DFT results

At the DFT-r2SCAN level, PbAu2SiS4 [I222] shows a volume of 24.1 Å³/atom.